{"compound": "monoclinic CsHgBrI2(010)", "space_group": "P2_1/m", "system": "10.1 Å thin film", "method": "v2-sregTM", "ionization potential (IP) [eV]": 6.11}
{"compound": "tetragonal Zn2SnSiAs4(100)", "space_group": "I-42m", "system": "14.2 Å thin film", "method": "r²SCAN+D3(BJ)", "ionization potential (IP) [eV]": 5.25}
{"compound": "monoclinic Rb2MgZn2Se4(010)", "space_group": "C2/m", "system": "6.0 Å thin film", "method": "PBEsol", "ionization potential (IP) [eV]": 3.65}
{"compound": "TaWReS6", "space_group": "Cm", "system": "sheet, 2 layers", "method": "HSE12s+SOC", "remark": "doubtful", "ionization potential (IP) [eV]": 5.74}
{"compound": "tetragonal Cd3SnSe4(100)", "space_group": "I-42m", "system": "12.5 Å thin film", "method": "HISS", "ionization potential (IP) [eV]": 5.96}
{"compound": "Ba2CaMoO6", "space_group": "C2/m", "system": "(010) surface, 8.8 Å film", "method": "PBEsol", "ionization potential (IP) [eV]": 5.28}
{"compound": "orthorhombic BaPdS2(110)", "space_group": "Cmcm", "system": "17.0 Å thin film", "method": "AM05", "ionization potential (IP) [eV]": 3.08}
{"compound": "monoclinic Ga3SeS2", "space_group": "Cm", "system": "2D sheet, 1-layer", "method": "HISS", "remark": "doubtful", "ionization potential (IP) [eV]": 6.84}
{"compound": "trigonal CaMg2AsSb(11-20)", "space_group": "P3m1", "system": "11.2 Å thin film", "method": "PBEsol", "ionization potential (IP) [eV]": 4.35}
{"compound": "tetragonal SrTe2(100)", "space_group": "I4/mcm", "system": "3.5 Å thin film", "method": "r2SCAN", "ionization potential (IP) [eV]": 4.74}
{"compound": "orthorhombic SrPtO3(110)", "space_group": "Cmcm", "system": "6.1 Å thin film", "method": "HSE06", "ionization potential (IP) [eV]": 5.26}
{"compound": "Ga4N2PAs", "space_group": "Cm", "system": "(010) surface, 7.1 Å film", "method": "LDA", "ionization potential (IP) [eV]": 5.30}